Q: What does HSE06 give for Ta2NbVO10 [P-4m2]?
A: The median optical excitation energy is 8.147 eV and the excess enthalpy over a mechanical mixture of P4/n TaVO₅ and P4/n TaNbO₅ is 12.46 meV atom⁻¹.

Q: What does PBEsol give for orthorhombic KLiAg₂I₄ [#23]?
A: The median optical excitation energy is 5.800 eV.

Q: What does r2SCANh give for cubic boron monophosphide?
A: The median optical excitation energy is 6.931 eV.

Task: estimate the DD-r2SCANH result for Zn3P2O8 [P-1].
Answer: median optical excitation energy 15.74 eV

Task: estimate the r2SCAN result for orthorhombic ordered In₀.₂Ga₀.₈Sb [#44].
Answer: median optical excitation energy 3.151 eV

Q: What does WC give for diamond (carbon)?
A: The median optical excitation energy is 11.24 eV.

Task: estimate the HSE06 result for rhombohedral Ba₂RaAl₃Si₃H₃ [#146].
Answer: median optical excitation energy 3.567 eV and excess enthalpy over a mechanical mixture of P3m1 RaAlSiH and P3m1 BaAlSiH 1.930 meV atom⁻¹

Q: What does HSE06 give for Mg2AlGa3Ge2N8 [Cm]?
A: The median optical excitation energy is 8.976 eV.

Q: What does HLE16 give for monoclinic ordered Bi₂Se₀.₅Te₂.₅ [#10]?
A: The median optical excitation energy is 2.419 eV.

Task: estimate the HSE06 result for tetragonal ordered MgS₀.₇₅Te₀.₂₅ [#115].
Answer: median optical excitation energy 7.369 eV

Task: estimate the r2SCAN result for orthorhombic YAgTiS₄ [#74].
Answer: median optical excitation energy 2.574 eV

Q: What does rev-vdW-DF2 give for monoclinic HfSn₂S₆ [#12]?
A: The median optical excitation energy is 4.600 eV.

Task: estimate the revTPSS result for CoRhAs2S2 [P21].
Answer: median optical excitation energy 2.972 eV

Task: estimate the HSE06 result for Ca3SbBr3 [Pm-3m].
Answer: median optical excitation energy 6.299 eV

Task: estimate the mBEEF result for monoclinic BaN₃Cl [#11].
Answer: median optical excitation energy 8.675 eV

Q: What does PBE0 give for monoclinic Cs₃RbLi₂Sb₂ [#6]?
A: The median optical excitation energy is 4.025 eV.

Task: estimate the r2SCAN result for trigonal Ba₂MgH₆ [#164].
Answer: median optical excitation energy 6.499 eV

Task: estimate the HSE06 result for monoclinic Cd₄ZnHgS₆ [#8].
Answer: median optical excitation energy 6.521 eV

Task: estimate the SCAN result for InAgGa2S4 [I4/m].
Answer: median optical excitation energy 4.408 eV

Task: estimate the PBEsol result for monoclinic MgAg₂SnSe₄ [#5].
Answer: median optical excitation energy 3.389 eV

Task: estimate the rev-vdW-DF2 result for monoclinic AgNCO [#11].
Answer: median optical excitation energy 5.087 eV

Q: What does r2SCAN give for monoclinic InGa₄BAs₆ [#6]?
A: The median optical excitation energy is 4.174 eV.

Q: What does HSE06 give for orthorhombic Cs₂LiAgBrCl₃ [#25]?
A: The median optical excitation energy is 10.82 eV.

Q: What does r2SCAN give for monoclinic Sn₂Ge₃STe₄ [#8]?
A: The median optical excitation energy is 1.639 eV.